Calculated properties

| Formula | Symmetry | Case | Method | Result |
|---|---|---|---|---|
| SrPtAs(11-20) surface | P6$_3$/mmc | d$_{slab}$ = 8.4 Å | LDA | average nearest-neighbor distance ⟨d$_{NN}$⟩ 2.616 angstrom; distance between the top and bottom atomic planes of the slab 6.728 angstrom; shortest interatomic distance 2.367 angstrom |
| Ge$_3$C(10-10) surface | P6$_3$mc | d$_{slab}$ = 6.2 Å | PBEsol | average nearest-neighbor distance ⟨d$_{NN}$⟩ 2.105 angstrom; distance between the top and bottom atomic planes of the slab 5.358 angstrom; shortest interatomic distance 1.862 angstrom |
| BiSb$_3$Te$_6$ | Cm | atomically thin sheet, 1 monolayer | PBE+D3(BJ) | average nearest-neighbor distance ⟨d$_{NN}$⟩ 3.020 angstrom; thickness between the outermost atoms 7.475 angstrom; a-axis length 4.261 angstrom; b 7.401 angstrom |
| orthorhombic barium iodide(010) surface | Pnma | d$_{slab}$ = 8.2 Å | PBE | average nearest-neighbor distance ⟨d$_{NN}$⟩ 3.438 angstrom; distance between the top and bottom atomic planes of the slab 8.205 angstrom; shortest interatomic distance 3.335 angstrom |
| PbS (lead sulfide) | - | (110)-oriented film, approximately 8 Å thick, with Zn on the outermost Pb sites | rev-vdW-DF2 | average nearest-neighbor distance ⟨d$_{NN}$⟩ 2.506 angstrom; thickness between the outermost atoms 5.845 angstrom; distance from a substituted site to the nearest host atom in the film 2.300 angstrom |
| PtPd$_3$Ni$_2$Si$_3$(010) surface | Amm2 | d$_{slab}$ = 21.2 Å | PBEsol | average nearest-neighbor distance ⟨d$_{NN}$⟩ 2.346 angstrom; distance between the top and bottom atomic planes of the slab 19.94 angstrom; shortest interatomic distance 2.271 angstrom |
| SnO$_2$ (tin dioxide) | - | (001)-oriented film, approximately 8 Å thick, with S on the outermost O sites | PBEsol | average nearest-neighbor distance ⟨d$_{NN}$⟩ 2.129 angstrom; thickness between the outermost atoms 8.153 angstrom; distance from a substituted site to the nearest host atom in the film 2.410 angstrom |
| CsCl-type cesium auride(110) surface | Pm-3m | d$_{slab}$ = 9.3 Å | PBE | average nearest-neighbor distance ⟨d$_{NN}$⟩ 3.740 angstrom; distance between the top and bottom atomic planes of the slab 6.116 angstrom; shortest interatomic distance 3.722 angstrom |
| FeB-type titanium monosilicide(100) surface | Pnma | d$_{slab}$ = 13.1 Å | PBE | average nearest-neighbor distance ⟨d$_{NN}$⟩ 2.469 angstrom; distance between the top and bottom atomic planes of the slab 11.41 angstrom; shortest interatomic distance 2.382 angstrom |
| TaC | - | (11-20) film, about 8 Å thick, with V for the outermost Ta | PBEsol | average nearest-neighbor distance ⟨d$_{NN}$⟩ 2.078 angstrom; thickness between the outermost atoms 5.494 angstrom; distance from a substituted site to the nearest host atom in the film 1.922 angstrom |
| hcp Hf | P63/mmc | (10-10) surface, 13.9 Å film | PBE | average nearest-neighbor distance ⟨d$_{NN}$⟩ 3.097 angstrom; distance between the top and bottom atomic planes of the slab 11.80 angstrom; shortest interatomic distance 3.078 angstrom |
| PdInSn(11-20) surface | P3m1 | d$_{slab}$ = 6.8 Å | PBE | average nearest-neighbor distance ⟨d$_{NN}$⟩ 2.686 angstrom; distance between the top and bottom atomic planes of the slab 5.284 angstrom; shortest interatomic distance 2.636 angstrom |
| Ru$_3$Pt(111) surface | Pm-3m | d$_{slab}$ = 8.8 Å | PBEsol | average nearest-neighbor distance ⟨d$_{NN}$⟩ 2.604 angstrom; distance between the top and bottom atomic planes of the slab 6.551 angstrom; shortest interatomic distance 2.586 angstrom |
| CdSnPAs(11-20) surface | R3m | d$_{slab}$ = 6.4 Å | PBEsol | average nearest-neighbor distance ⟨d$_{NN}$⟩ 2.548 angstrom; distance between the top and bottom atomic planes of the slab 5.028 angstrom; shortest interatomic distance 2.499 angstrom |
| rock-salt lead selenide(001) surface | - | d$_{slab}$ = 12.2 Å | PBEsol | average nearest-neighbor distance ⟨d$_{NN}$⟩ 2.864 angstrom; distance between the top and bottom atomic planes of the slab 9.044 angstrom; shortest interatomic distance 2.850 angstrom |
| Au | Fm-3m | (001) surface, 16.3 Å film | PBEsol | average nearest-neighbor distance ⟨d$_{NN}$⟩ 2.870 angstrom; distance between the top and bottom atomic planes of the slab 14.20 angstrom; shortest interatomic distance 2.857 angstrom |
| YTiSi(100) surface | P4/nmm | d$_{slab}$ = 6.1 Å | PBE | average nearest-neighbor distance ⟨d$_{NN}$⟩ 2.716 angstrom; distance between the top and bottom atomic planes of the slab 3.916 angstrom; shortest interatomic distance 2.590 angstrom |
| RbGeCl$_3$ (rubidium germanium chloride) | P2$_1$/m | (100) slab, d$_{slab}$ = 10.9 Å | PBEsol | average nearest-neighbor distance ⟨d$_{NN}$⟩ 2.516 angstrom; distance between the top and bottom atomic planes of the slab 9.122 angstrom; shortest interatomic distance 2.308 angstrom |
| reidite (zirconium silicate) | - | (001) slab, d$_{slab}$ = 10.5 Å | PBEsol | average nearest-neighbor distance ⟨d$_{NN}$⟩ 1.734 angstrom; distance between the top and bottom atomic planes of the slab 9.543 angstrom; shortest interatomic distance 1.658 angstrom |
| HfMo2Si6 | C222 | (001) surface, 19.5 Å film | r2SCAN | average nearest-neighbor distance ⟨d$_{NN}$⟩ 2.533 angstrom; distance between the top and bottom atomic planes of the slab 17.54 angstrom; shortest interatomic distance 2.456 angstrom |
| B1 titanium carbide(001) surface | - | d$_{slab}$ = 10.8 Å | PBE | average nearest-neighbor distance ⟨d$_{NN}$⟩ 2.127 angstrom; distance between the top and bottom atomic planes of the slab 8.744 angstrom; shortest interatomic distance 2.082 angstrom |
| zinc-blende ZnS | F-43m | (110) surface, 17.0 Å film | PBEsol | average nearest-neighbor distance ⟨d$_{NN}$⟩ 2.294 angstrom; distance between the top and bottom atomic planes of the slab 15.45 angstrom; shortest interatomic distance 2.246 angstrom |
| chalcopyrite In$_{0.5}$Ga$_{0.5}$P(110) surface | I-42d | d$_{slab}$ = 4.0 Å | PBEsol | average nearest-neighbor distance ⟨d$_{NN}$⟩ 2.343 angstrom; distance between the top and bottom atomic planes of the slab 2.684 angstrom; shortest interatomic distance 2.286 angstrom |
| TiCo(110) surface | Pm-3m | d$_{slab}$ = 12.5 Å | PBEsol | average nearest-neighbor distance ⟨d$_{NN}$⟩ 2.479 angstrom; distance between the top and bottom atomic planes of the slab 10.49 angstrom; shortest interatomic distance 2.351 angstrom |